DFT results

At the r²SCAN+rVV10 level, monoclinic CsSeS in C2/c shows a formation energy from the elements of -0.8 eV atom⁻¹.